WSnLi<sub>2</sub>O<sub>6</sub> in P4/m, no. 83
functional: r2SCAN meta-GGA
conduction-band effective mass: 0.44 m_e

ScPb2SbO6 in Imm2, -2.4% biaxial strain in the (100) plane
functional: DFT (PBE)
remark: doubtful
conduction-band effective mass: 0.34 m_e

w-boron nitride in P6<sub>3</sub>mc, no. 186, +1.5% biaxial strain in the (0001) plane
functional: DFT-LDA
conduction-band effective mass: 0.42 m_e

TiZrO4 in R-3m
functional: DFT (PBEsol)
conduction-band effective mass: 1.60 m_e

Zn<sub>2</sub>MgO<sub>3</sub> in P3m1, no. 156
functional: r2SCAN meta-GGA
conduction-band effective mass: 0.26 m_e

W<sub>2</sub>Se<sub>3</sub>Te in P3m1, no. 156, +2% biaxial strain in the (0001) plane
functional: optB88-vdW
conduction-band effective mass: 0.49 m_e

Li<sub>3</sub>Na<sub>2</sub>F<sub>5</sub> in I4/mmm, no. 139, +3% biaxial strain in the (001) plane, other dimensions held
functional: PW91
conduction-band effective mass: 0.77 m_e

CdPbCs<sub>2</sub>Cl<sub>6</sub> in P4/mmm, no. 123
functional: WC
conduction-band effective mass: 0.37 m_e

Tl3B2Ta2NbO12 in Amm2, on the lattice of K3B2Ta2NbO12
functional: r2SCAN meta-GGA
conduction-band effective mass: 0.73 m_e

molybdenum diselenide (MoSe<sub>2</sub>), nanosheet
functional: DFT-LDA
conduction-band effective mass: 0.50 m_e

wurtzite aluminum nitride in P6<sub>3</sub>mc, no. 186, -0.8% uniaxial strain along [11-20]
functional: r2SCAN+D3(BJ)
conduction-band effective mass: 0.31 m_e

BiSbSe3, sheet
functional: r2SCAN meta-GGA
conduction-band effective mass: 0.13 m_e

AlGaInN<sub>3</sub> in P6<sub>3</sub>mc, no. 186
functional: DFT-LDA
conduction-band effective mass: 0.16 m_e

Si<sub>2</sub>C<sub>3</sub> in I-4m2, no. 119, +1.2% uniaxial strain along [001]
functional: LAK
conduction-band effective mass: 0.39 m_e

AlB<sub>3</sub>N<sub>2</sub>As<sub>2</sub> in Pmm2, no. 25, at 2 GPa
functional: DFT-LDA
conduction-band effective mass: 0.41 m_e

GaInO<sub>3</sub> in R3c, no. 161, -1.5% biaxial strain in the (0001) plane
functional: GLLB-SC
conduction-band effective mass: 0.25 m_e